DFT results

Crystal	Case	Theory	Remark	Result
Mo(N(CH₃)₂)2 adsorbate on the Si-terminated Mo₅Si₃(110) slab	-	RPBE//rev-vdW-DF2	the same calculation in rev-vdW-DF2 missed its lab check	E_form using solid Mo and CH₄, NH₃ and H₂ gases as references 4.98 eV
atomic hydrogen adsorbed on ruthenium (0001) with hydrogen preadsorbed at 10.1 atoms/nm²	1.59 nm² surface supercell	RPBE//rev-vdW-DF2	the same calculation in rev-vdW-DF2 missed its lab check on clean surfaces; the search may have missed a lower arrangement of the layer	energy of formation from H₂(g) -0.39 eV
Cl_i defect in amorphous In-Ga-Zn oxide, cation ratio In:Ga:Zn = 1:3:6	averaged over sites, Fermi level at E_C, chemical potential from ½Cl₂	HSE06	a learned potential made the glass; not checked against measurements	energy required to form the defect in charge state -1 -1.13 eV
O/Ir(111) (EtCp precoverage 1.2 nm⁻²)	1.61 nm² surface supercell	optB88-vdW//rev-vdW-DF2	the same calculation in rev-vdW-DF2 missed its lab check on clean surfaces	formation energy relative to H₂O(g) and H₂(g) 0.41 eV
cyclo[C(CCH)CCHCHCH] adsorbed on Rh(211)	-	optB88-vdW//rev-vdW-DF2	the same calculation in rev-vdW-DF2 missed its lab check	formation energy relative to CH₄(g) and H₂(g) 6.70 eV
BN(CH₃)₂ adsorbed on the Mo(111) surface	-	optB88-vdW//rev-vdW-DF2	the same calculation in rev-vdW-DF2 missed its lab check	ΔE_form (ref. BH₃(g), NH₃(g), CH₄(g), H₂(g)) -0.83 eV
SiH2OC(CH3)(CHC(CH3)(O)) adsorbed on Sc/Si-terminated ScSi(010) (axes c < a < b)	-	rev-vdW-DF2	this method missed its lab check; the program warned about an electronic state	ΔE_form (ref. CH₄(g), H₂O(g), SiH₄(g), H₂(g)) 1.88 eV
Ni(CH₃N(CH₃)CH₂CHN(CH₃)CH₃)Cl₂ adsorbed on NiAl(110) terminated by both Al and Ni atoms	-	RPBE//rev-vdW-DF2	the same calculation in rev-vdW-DF2 missed its lab check; some starts fell apart, so it may be short-lived	formation energy referenced to solid Ni and gas-phase CH₄, NH₃, HCl and H₂ 7.17 eV
CHC adspecies on the Si termination of C54 TiSi₂(111)	-	optB88-vdW//rev-vdW-DF2	the same calculation in rev-vdW-DF2 missed its lab check	formation energy relative to CH₄(g) and H₂(g) 2.93 eV
MoH adsorbed on the Mo/N-terminated (001) surface of β-Mo₂N	-	rev-vdW-DF2	this method missed its lab check	formation energy with respect to solid Mo and gas-phase H₂ 1.39 eV
Ti(N(CH₃)₂) on the N/Ti-terminated TiN(100) surface	-	rev-vdW-DF2	this method missed its lab check	E_form using solid Ti and CH₄, NH₃ and H₂ gases as references 2.20 eV
CH₂CC/CoSi₂(111) (Si-terminated)	-	rev-vdW-DF2	this method missed its lab check	formation energy relative to CH₄(g) and H₂(g) 4.45 eV
C2H5 adsorbed on Hf/N-terminated HfN(100)	-	RPBE//rev-vdW-DF2	the same calculation in rev-vdW-DF2 missed its lab check; the program warned about an electronic state	formation energy relative to CH₄(g) and H₂(g) 1.23 eV
CH₃NC on Ni-terminated δ-Ni₂Si(100), indexed with b < a < c	-	r2SCAN+rVV10//rev-vdW-DF2	the same calculation in rev-vdW-DF2 missed its lab check	formation energy (gas-phase references: CH₄, NH₃, H₂) 2.67 eV
Ir(C₂H₄)F₅(ads) on IrAl(110) with Al/Ir termination	-	rev-vdW-DF2	this method missed its lab check; some starts fell apart, so it may be short-lived	E_form using solid Ir and CH₄, HF and H₂ gases as references 2.53 eV
NH2 adsorbed on Co/Si-terminated CoSi(100)	-	rev-vdW-DF2	this method missed its lab check	formation energy relative to NH₃(g) and H₂(g) -0.94 eV
nitrogen-on-oxygen substitutional defect in amorphous indium-gallium-zinc oxide (In:Ga:Zn molar ratio of 5:1:6)	mean over sites, Fermi level at the conduction band minimum, against ½N₂ and ½O₂	DD-PBE0	a learned potential made the glass; not checked against measurements, and a related check on crystals missed; a single hole may be bound too weakly	energy required to form the defect in charge state 0 4.68 eV
N-doped amorphous In-Zn-O (one N_O, In:Zn = 1:5)	O site with nearest neighbors before doping at 1.90, 1.91, 1.92 Å (Zn) and 2.30 Å (In), E_C − E_F = 0, energies referred to ½N₂ and ½O₂	HSE06 (relaxed in HSE06)	a learned potential made the glass; not checked against measurements, and a related check on crystals missed; one site in one model; may include the glass's own relaxation	energy required to form the defect in charge state +1 5.73 eV; energy required to form the defect in charge state -1 3.95 eV
interstitial H in amorphous In-Zn-O with an In/Zn atomic ratio of 5/1	averaged over sites, Fermi level at E_C, chemical potential from ½H₂	DD-PBE0	a learned potential made the glass; not checked against measurements	energy required to form the defect in charge state +1 -1.02 eV; E_f (q = -1, hydride only at q = -1) 1.24 eV
fluorine-on-oxygen substitutional defect in amorphous indium-gallium-zinc oxide (In:Ga:Zn molar ratio of 1:4:1)	site: O, original coordination: 2 Ga (1.87, 2.10 Å) + 1 In (2.18 Å), Fermi level: CBM, reference states: ½F₂ and ½O₂	HSE06 (relaxed in HSE06)	a learned potential made the glass; not checked against measurements; one site in one model	energy required to form the defect in charge state +1 -1.37 eV; energy required to form the defect in charge state -1 0.41 eV
Cl on O's site in amorphous In-Zn oxide (In:Zn = 1:1)	at an O site originally bonded to In at 2.10 Å, In at 2.14 Å, In at 2.17 Å, In at 2.18 Å, Fermi level at the conduction band minimum, against ½Cl2 and ½O2	HSE06	a learned potential made the glass; not checked against measurements; one site in one model	energy required to form the defect in charge state +1 1.72 eV
Ru(C₂H₄)Cl₃/RuAl(100) (Al-terminated)	-	r2SCAN+rVV10//rev-vdW-DF2	the same calculation in rev-vdW-DF2 missed its lab check; the program warned about an electronic state	E_form using solid Ru and CH₄, HCl and H₂ gases as references -2.69 eV
nitrogen-on-oxygen substitutional defect in amorphous indium-gallium-zinc oxide (In:Ga:Zn molar ratio of 1:1:2)	site: O, original coordination: 2 Ga (1.80, 1.88 Å) + 1 Zn (1.96 Å), Fermi level: CBM, reference states: ½N₂ and ½O₂	HISS	a learned potential made the glass; not checked against measurements, and a related check on crystals missed; one site in one model	energy required to form the defect in charge state +1 6.61 eV; energy required to form the defect in charge state -1 3.23 eV
CH₂CC/TaSi₂(101̄2) (Si-terminated)	-	optB88-vdW//rev-vdW-DF2	the same calculation in rev-vdW-DF2 missed its lab check	formation energy relative to CH₄(g) and H₂(g) 3.46 eV
Si(CH3)(N(C(CH3)(NCH(CH3)2))(CH(CH3)2)) adsorbed on Cu(111)	-	rev-vdW-DF2	this method missed its lab check	ΔE_form (ref. CH₄(g), SiH₄(g), NH₃(g), H₂(g)) 5.80 eV
CH₃CHC(O)CHCHCHCH adsorbed on the Ni(111) surface	-	rev-vdW-DF2	this method missed its lab check; close to its periodic image, so may depend on the cell's size	formation energy (gas-phase references: CH₄, H₂O, H₂) 6.26 eV
interstitial Cl in amorphous InGaZnO4 of low density (4.75 g/cm³)	at a site where it rests at charge -1 as a chloride ion, with Cl bonded to Zn at 2.60 Å, In at 2.65 Å, Fermi level at the conduction band minimum, against ½Cl2	DD-PBE0	a learned potential made the glass; not checked against measurements; one site in one model	energy required to form the defect in charge state -1 -2.04 eV
oxygen vacancy near the a-ZrO₂/a-Al₂O₃ interface	5.4 Å into a-ZrO₂ from interface 1, 3 Zr neighbors, E_F = E_VBM(a-ZrO₂), O₂ molecule reference	HSE06	one site in one model; a lower structure may be missing; not checked against measurements	formation energy of the +2 charge state -2.45 eV
interstitial O in amorphous In-Ga-O with an In/Ga atomic ratio of 1/2	peroxide dumbbell when relaxed at charge 0, O–Ga bonds of 1.88/2.12 Å at one end and 2.00/2.01 Å at the other, ε_F at CBM, vs. ½O₂	DD-PBE0	a learned potential made the glass; not checked against measurements, and a related check on crystals missed; one site in one model; includes a lasting rearrangement of the glass	energy required to form the defect in charge state -2 -2.83 eV
MoO(OH)Cl₂ adsorbed on the Si-terminated (112) surface of tetragonal MoSi₂	-	RPBE//rev-vdW-DF2	the same calculation in rev-vdW-DF2 missed its lab check	E_form using solid Mo and HCl, H₂O and H₂ gases as references -2.30 eV
SiFCH₃* on Si-terminated IrSi(011) (setting with b < a < c)	-	optB88-vdW//rev-vdW-DF2	the same calculation in rev-vdW-DF2 missed its lab check	ΔE_form (ref. CH₄(g), SiH₄(g), HF(g), H₂(g)) -2.51 eV
a Si vacancy near the interface of SiO2 on Si(001) (model 3)	8.8 Å into the Si from interface 2, at a site bonded to 4 Si, Fermi level at the VBM of Si, against Si	r2SCAN	one site in one model; the defect moves or rebonds away from this site; not checked against measurements	formation energy of the -1 charge state 4.28 eV